{"compound": "β-silicon nitride", "system": "C_Si–V_N pair, charge -2, spin 1/2, on the N site with 3 Si at a mean 1.74 Å, about C1 symmetry, nucleus: N with 1 C at 1.47 Å and 2 Si at 1.74 to 1.76 Å, 1.47 Å from the atom with the most spin", "method": "r2SCAN on HSE06 geometries", "remark": "in a test radical the isotropic part was over 25% off the all-electron value", "¹⁴N isotropic hyperfine coupling constant [MHz]": 0.45, "axial part b of the ¹⁴N hyperfine interaction (A∥ = a_iso + 2b) [MHz]": 2.70}
{"compound": "2H-aluminum nitride", "system": "Si_Al defect, charge 0, spin 1/2, about Cs symmetry, nucleus: N with 4 Al at 1.87 to 1.88 Å, 3.52 Å from the atom with the most spin", "method": "PBEsol on HSE06 geometries", "remark": "this charge is never the stable one", "¹⁴N isotropic hyperfine coupling constant [MHz]": 25.7, "axial part b of the ¹⁴N hyperfine interaction (A∥ = a_iso + 2b) [MHz]": 0.88, "CQ(¹⁴N) [MHz]": -0.23, "net unpaired spin inside the atomic Voronoi polyhedron [electrons]": 0.033}
{"compound": "alpha-quartz silicon dioxide", "system": "N_i defect, charge 0, spin 1/2, about C1 symmetry, nucleus: N with 1 O at 1.31 Å and 2 Si at 1.74 Å, part of the defect, 1.31 Å from the atom with the most spin", "method": "DD-PBE0 on HSE06 geometries", "¹⁴N isotropic hyperfine coupling constant [MHz]": 13.7, "axial part b of the ¹⁴N hyperfine interaction (A∥ = a_iso + 2b) [MHz]": 19.1, "CQ(¹⁴N) [MHz]": 4.03, "net unpaired spin inside the atomic Voronoi polyhedron [electrons]": 0.346}
{"compound": "disilicon dinitride oxide", "space_group": "Cmc21", "system": "Cu_Si defect, charge +1, spin 2, about C1 symmetry, nucleus: N with 2 Si at 1.74 to 1.75 Å and 1 Cu at 1.97 Å, 1.97 Å from the atom with the most spin", "method": "DD-PBE0 on HSE06 geometries", "¹⁴N isotropic hyperfine coupling constant [MHz]": 11.8, "axial part b of the ¹⁴N hyperfine interaction (A∥ = a_iso + 2b) [MHz]": 9.16, "CQ(¹⁴N) [MHz]": 4.76, "net unpaired spin inside the atomic Voronoi polyhedron [electrons]": 0.882}
{"compound": "IGZO", "space_group": "P2/m", "system": "N_O–N_O pair, Ga and Zn ordered in rows, charge +3, spin 1/2, on the O site with 2 Ga and 2 Zn at a mean 1.99 Å and the O site with 1 Ga and 3 In at a mean 2.15 Å, about Cs symmetry, nucleus: N with 1 N at 1.18 Å and 1 Ga at 1.98 Å, part of the defect, 1.18 Å from the atom with the most spin", "method": "r2SCAN on HSE06 geometries", "remark": "in a test radical the isotropic part was over 25% off the all-electron value", "¹⁴N isotropic hyperfine coupling constant [MHz]": 9.82, "axial part b of the ¹⁴N hyperfine interaction (A∥ = a_iso + 2b) [MHz]": 16.4}
{"compound": "h-BN", "space_group": "P63/mmc", "system": "interstitial H next to interstitial H, at the measured lattice, charge -1, spin 1/2, about C2h symmetry, nucleus: N with 3 B at 1.44 to 1.45 Å, 3.49 Å from the atom with the most spin, mean of 2 alike", "method": "PBEsol on HSE06 geometries", "remark": "this charge is never the stable one", "¹⁴N isotropic hyperfine coupling constant [MHz]": -0.08, "axial part b of the ¹⁴N hyperfine interaction (A∥ = a_iso + 2b) [MHz]": 0.31, "CQ(¹⁴N) [MHz]": 0.11, "net unpaired spin inside the atomic Voronoi polyhedron [electrons]": 0.006}
{"compound": "hexagonal gallium(III) nitride", "system": "H_i defect, charge 0, spin 1/2, about C3v symmetry, nucleus: N with 4 Ga at 1.94 to 1.96 Å, 2.43 Å from the atom with the most spin, mean of 3 alike", "method": "DFT-HSE06", "remark": "this charge is never the stable one", "¹⁴N isotropic hyperfine coupling constant [MHz]": 9.63, "axial part b of the ¹⁴N hyperfine interaction (A∥ = a_iso + 2b) [MHz]": 2.53, "CQ(¹⁴N) [MHz]": -0.08, "net unpaired spin inside the atomic Voronoi polyhedron [electrons]": 0.044, "s-projected spin magnetization within the atom's PAW sphere [electrons]": 0.004, "Np↑ − Np↓ in the atom's PAW sphere [electrons]": 0.031}